Calculated properties

With r²SCANh, we obtain for Au$_2$BeCdCs$_2$Te$_4$ (C222, orthorhombic) a formation energy of -0.71 eV atom⁻¹.
Calculations on Br$_5$Ca$_4$Sb (P2/m, monoclinic) with r²SCAN+rVV10 yield a formation energy of -2.02 eV atom⁻¹.
With DFT-r2SCAN, we obtain for NaLa$_3$In$_2$Se$_8$ (sodium lanthanum indium selenide) (I-42d, tetragonal) a formation energy of -1.63 eV atom⁻¹.
With DFT-r2SCAN, we obtain for As$_7$Ga$_8$N (F-43m, cubic) a formation energy of -0.34 eV atom⁻¹.
Calculations on Hf$_2$BiS (hafnium bismuth sulfide) (P6$_3$/mmc, hexagonal) with DFT-r2SCAN yield a formation energy of -0.83 eV atom⁻¹.
With r²SCAN+U, we obtain for LaCuO$_2$ (lanthanum copper oxide) (Pa-3, cubic) a formation energy of -2.43 eV atom⁻¹.
Calculations on Cl$_2$Hg$_2$In$_4$O$_2$S$_4$Se (P1, triclinic) with r²SCAN+rVV10 yield a formation energy of -0.97 eV atom⁻¹.
Calculations on CaV$_3$O$_8$ (calcium vanadium oxide) (P2$_1$/m, monoclinic) with r²SCAN+U yield a formation energy of -2.61 eV atom⁻¹.